DFT results

strontium rhodium oxide (Sr3Rh2O9) in R-3c / r2SCAN meta-GGA / net moment 0.00 μB per atom
zinc oxide (ZnO) in I-43d / HSE06 hybrid DFT / net moment 0.00 μB per atom [lab value: ZnO (P63mc): saturation moment per atom = 0.0045 μB (298 K, defect-induced, 480 nm sputtered oxygen-tuned film; thicker films diamagnetic, SQUID magnetometry)]
silver tantalum telluride (Ag3TaTe4) in P-43m / r2SCAN meta-GGA / net moment 0.00 μB per atom
Sb5Te in C2/m / r²SCAN+D4 / net moment 0.00 μB per atom
intermetallic Y8Rh3Pd21 in Fm-3m / r2SCAN meta-GGA / net moment 0.00 μB per atom
cesium sodium lutetium telluride (CsNaLu2Te4) in R-3m / r²SCAN+rVV10 / net moment 0.00 μB per atom
MgZr3C2N2 in R-3m / r2SCAN meta-GGA / net moment 0.00 μB per atom
Nb3O4N2 in I4/mcm / r2SCAN meta-GGA / net moment 0.00 μB per atom
manganese tungsten oxide (Mn3WO6) in R-3 / r2SCAN meta-GGA / net moment 0.00 μB per atom
Ca3PbS4 in I4132 / r²SCAN+rVV10 / net moment 0.00 μB per atom
lithium magnesium tin phosphide (Li2Mg3SnP4) in I-42m / HSEsol / net moment 0.00 μB per atom
As2OS2 in P21/c / HSE06+D3 / net moment 0.00 μB per atom
calcium ruthenium silicide (CaRuSi) in P4/nmm / r2SCAN meta-GGA / net moment 0.00 μB per atom
Pb7GdTh8SeCl47 in P1 / r²SCAN+rVV10 (remark: the magnetic order is undecided) / net moment 0.11 μB per atom
PbBiGaHf2Ti3O16 in P-1 / r²SCAN+rVV10 / net moment 0.00 μB per atom
cesium dititanate (Cs2Ti2O5) in C2/m / r²SCAN+U+rVV10 / net moment 0.00 μB per atom
zinc manganese oxide (Zn2Mn3O8) in P4332 / HSE06 hybrid DFT (remark: the magnetic order is undecided) / net moment 0.00 μB per atom
Na2IrN in P-3m1 / r2SCAN meta-GGA / net moment 0.00 μB per atom
In6Al29P36H3 in P3m1 / r2SCAN meta-GGA / net moment 0.00 μB per atom
B3AsO6 in C2 / r²SCAN+rVV10 / net moment 0.00 μB per atom
scheelite yttrium lithium fluoride / rVV10 / net moment 0.00 μB per atom
Cu5TeS3 in R3m / r2SCAN meta-GGA / net moment 0.00 μB per atom
platinum molybdenum oxide (PtMo2O8) in C2/c / HSE06 hybrid DFT / net moment 0.00 μB per atom
copper hafnium iodide (Cu2HfI6) in P1 / r²SCAN+D4 / net moment 0.00 μB per atom